Simulation summary

Si-doped Σ9 (114)[1-10] symmetric tilt grain boundary in bcc Mo, one solute atom per 0.84 nm² by RPBE (remark: the same calculation in r2SCAN missed its lab check) -> minimum segregation energy over all sites, relative to a substitutional site in bulk Mo (negative if bound) -1.18 eV
S at the coincidence interface of Mo(001) with TiN(001), substituting for Mo 1.8 Å from the interface plane, one solute atom per 0.79 nm², matched at 8:9 surface cells, rotated by 45°, TiN strained by -0.7% and -0.7% by r2SCAN (remark: not checked against measurements; an idealized interface, with no sites tried inside the TiN) -> energy change on moving the solute from a substitutional site in bulk Mo to the segregation site -2.79 eV